Tm2MgGe2 in #127 by DFT-r2SCAN -> mean Bader charge (Tm) 1.43 e, mean Bader charge (Mg) 1.08 e, mean Bader charge (Ge) -1.96 e
V12Cr in #166 by DFT-r2SCAN -> energy of formation 0.09 eV per atom
NaTlCdF6 in #102 by DFT-r2SCAN -> energy above hull 25 meV/atom, cohesive energy 3.45 eV/atom, density 5.51 g/cm³, formation energy with spin-orbit coupling -2.376 eV/atom
La3Cu3Ga in #63 by DFT-r2SCAN -> width of hyperbolic range 0.00 eV, mean interband ε2 from 800 to 2500 nm 53
Ca2Ir2Cu in #71 by DFT-r2SCAN -> colour CIELAB (L*) 72, colour CIELAB (a*) 1, colour CIELAB (b*) -2, colour CIELAB (C*) 2
C15H18ClF2NO in C2 by r²SCAN+rVV10 -> distance to the next valence band 0.01 eV
FeCo2CuN in #123 by DFT-HSE06 -> calculated band gap 0.00 eV
Fe3Ge2 in P-6m2 by DFT-r2SCAN -> energy of formation 0.03 eV per atom
Rh2TiS4 in #12 by DFT-HSE06 -> calculated band gap 0.48 eV
YbOsB4 in #55 by DFT-r2SCAN -> electrons per atom (filled shells, B 2p) 2.4, band centre from the Fermi level (filled shells, B 2p) -4.97 eV
PdAu2Bi in #59 by DFT-r2SCAN -> states at Fermi level with spin-orbit coupling 0.32 per eV per atom
PdPt14Sb in #65 by DFT-r2SCAN -> states at the Fermi level 1.05 per eV per atom